Task: estimate the r2SCAN+rVV10 result for Au₃Ni₂LaSb₄ (Pc, #7).
Answer: D_calc 10.48 g/cc, signed distance to the hull of all other phases (positive above) 72 meV per atom and density of states at the Fermi level 0.37 per eV per atom

Task: estimate the r2SCAN+rVV10 result for Al₂Te₅ (C2/m, #12).
Answer: modulus of elasticity in shear 13 GPa and elastic modulus (E) 33 GPa

Q: What does r2SCAN+U give for NbV7O8 (C2/m)?
A: The E_f is -2.0 eV atom⁻¹.

Task: estimate the r2SCAN+U result for MnBO3 (C2/c).
Answer: E_f -2.3 eV atom⁻¹

Q: What does r2SCAN give for InV₂Ta (Cmcm, #63)?
A: The D_calc is 9.74 g/cc, the signed distance to the hull of all other phases (positive above) is 9 meV per atom and the energy of cohesion is 5.04 eV atom⁻¹.

Task: estimate the r2SCAN+rVV10 result for Mn₂Cr₃ (P4̄2₁m, #113).
Answer: mean atomic volume 14 Å³ per atom

Q: What does r2SCAN give for Ni₄Ta₃Sr₃ (Cmcm, #63)?
A: The E_f is -0.2 eV atom⁻¹.

Task: estimate the r2SCAN result for Al₆Fe₄CaSi₂ (Immm, #71).
Answer: mean atomic volume 14 Å³ per atom

Task: estimate the r2SCAN result for MoRu7 (P-6m2).
Answer: D_calc 12.15 g/cc, signed distance to the hull of all other phases (positive above) -11 meV per atom, energy of cohesion 6.25 eV atom⁻¹ and density of states at the Fermi level 0.75 per eV per atom

Q: What does HSE06, on LAK's cells give for ZnAlSiP3 (Cm)?
A: The volume deformation potential a_V of the HSE06 gap is 0.43 eV and the pressure derivative of the HSE06 energy gap is -4.9 meV per GPa.

Task: estimate the r2SCAN result for Ru₃O₄ (P1̄, #2).
Answer: D_calc 8.02 g/cc, signed distance to the hull of all other phases (positive above) 89 meV per atom, energy of cohesion 5.26 eV atom⁻¹ and density of states at the Fermi level 0.43 per eV per atom

Q: What does r2SCAN+U+rVV10 give for MoV₂O₇ (P2₁/c, #14)?
A: The maximum on-site magnetic moment is 0.81 Bohr magnetons, the saturation magnetisation μ_0M_s is 0.22 T and the energy advantage of parallel spin alignment over the best alternative arrangement is 3 meV per magnetic atom.